First-principles data

RPBE ΔSCF on r²SCAN+rVV10 geometries gives a surface Ta atom (bonded to 4 N, and to Cl of the adsorbate; 0.1 Å above the adsorbate-free surface's top heavy atom) beside reacted SiCl2 (split into ClSi (on N and Ta) and Cl (on Ta)) on clean (100) facet of the cubic polymorph of TaN (distorted structure) (θ = 0.65 nm⁻²) (remark: its lab check passed, but had no case like this; the thin slab distorts; the surface is metastable, as it has a lower form; includes a rearrangement of the slab; the slab is probably too thin, so it may be 0.4 eV off; its calibration, in a metal, may not carry over; other products may be lower) a Ta 4f7/2 core-level binding energy (CLBE, Fermi-level reference, aligned to one measured peak) of 23.89 eV.

PBEsol ΔSCF on r²SCAN+rVV10 geometries predicts that a surface Ta atom (bonded to 10 Ta, and to 2 C and Hf of the adsorbate; 0.1 Å above the adsorbate-free surface's top heavy atom) beside intact adsorbed HfCp(NMe2)3 on bare Ta(110) (coverage 0.81 per nm²) (remark: its lab check passed, but had no case like this; partly dissociated, with a bond stretched by over 18%) has a Ta 4f7/2 core-level binding energy (CLBE, Fermi-level reference, aligned to one measured peak) of 21.98 eV and a tantalum 4f7/2 core-electron binding energy shift (ΔCEBE) from the same level in the substrate of 0.41 eV.